First-principles data

Crystal; Space group; Case; Functional; Calculated lowest direct bandgap [eV]
Sr2NbN3; C2/c; (001) surface, 6.2 Å film; sX-LDA; 2.010